According to HSE06+D3(BJ), Sn$_3$ZrTe$_7$S (No. 6) has a calculated E$_g$ of 0.00 eV.
According to r²SCAN, Ga$_2$Ni$_2$Ca (No. 129) has a D(E) averaged from about 0.2 eV below to about 0.2 eV above E$_F$ of 0.583 states/eV per atom.
According to GGA-PBEsol, a (100) film of RuIn3 (about 7 Å thick, with Ga for the outermost In) has a work function of 4.16 eV.
At the GGA-PBEsol level, a neutral Ag vacancy (14-fold site) in Mg2Sc3Ag3 (C2/m) (32-atom cell) (remark: doubtful: it relaxed to a cell whose proportions differ from the given one's by over 8%) shows a D(E) averaged from about 0.4 eV below to about 0.4 eV above E$_F$ of 0.942 states/eV per atom.
According to GGA-PBEsol, a Fe substitutional on Rh in cubic Laves phase Rh$_2$La (1-in-16 replacement) (remark: doubtful) has a D(E) averaged from about 0.4 eV below to about 0.4 eV above E$_F$ of 0.685 states/eV per atom.
At the r²SCAN+SOC level, the PdMoTiZr (110) surface (No. 216) (4.5-Å-thick slab) shows a D(E) averaged from about 0.2 eV below to about 0.2 eV above E$_F$ of 0.716 states/eV per atom.
At the HSE level, the Al$_2$NiSr (11$\bar{2}$0) surface (No. 166) (6.3-Å-thick slab) shows a work function of 3.60 eV.
At the r²SCAN+SOC level, PtMo$_2$C (No. 164) shows a cell volume per atom of 12.9 A^3/atom.
According to r²SCAN+D3(BJ)-ATM, In2GaP2As (Cm) has an E$_{form}$ of -0.39 eV atom⁻¹.
At the DFT-LDA level, a Nb substitutional on W (site 5 of 5) in MoW$_5$N$_6$ (No. 156) (1-in-20 replacement) shows a D(E) averaged from about 0.4 eV below to about 0.4 eV above E$_F$ of 0.666 states/eV per atom.
According to HSE, the GaNaSi (11$\bar{2}$0) surface (No. 194) (4.1-Å-thick slab) (remark: doubtful: it includes the strain energy of another functional's geometry) has a surface formation energy of 0.79 J/m2.
At the GGA-PBEsol level, a thin (001)-oriented layer of In$_2$PdZr (roughly 10 angstroms thick, using the ordered phase's crystallographic axes, outermost indium atoms replaced by gallium) shows a mean NN distance of 2.707 Å, a distance between the outermost atomic planes of 9.125 Å and a first-neighbor distance from a substitutional site to the film's host atoms of 2.676 Å.
At the HSE level, In substituting for W in TiW2NbSe8 (P-6m2) (25% In) shows a D(E) averaged from about 0.4 eV below to about 0.4 eV above E$_F$ of 0.283 states/eV per atom.
At the GGA-PBEsol level, FeMnB$_8$ (No. 10) shows a D(E) averaged from about 0.4 eV below to about 0.4 eV above E$_F$ of 0.263 states/eV per atom, a degree of spin polarisation around E$_F$ of -4.83 %, a Voigt–Reuss–Hill shear modulus of 229.0 GPa, a VRH Young's modulus of 543.7 GPa, a highest phonon frequency at q = 0 for the cell used in the calculation of 961.5 1/cm and a maximum site-projected spin moment of 0.501 μB.
At the r²SCAN+rVV10 level, CaMgO4 (P21/c) (remark: doubtful: it includes the strain energy of another functional's geometry) shows an excess enthalpy over a mechanical mixture of Pa$\bar{3}$ MgO$_2$ and Pa$\bar{3}$ CaO$_2$ of 21.11 meV/atom.
At the HSE level, Sn$_3$Ge$_5$Si$_4$ (No. 8) shows a calculated largest spacing between adjacent energy levels near the Fermi level of 0.238 eV and a calculated HOMO-LUMO gap of 0.238 eV.